Computed values

r2SCAN+rVV10 run on Ba2BiF2Sb [#115] finished: total magnetic moment per atom = 0.00 μB per atom
r2SCAN run on Sr3GeO [Pnma] finished: total magnetic moment per atom = 0.00 μB per atom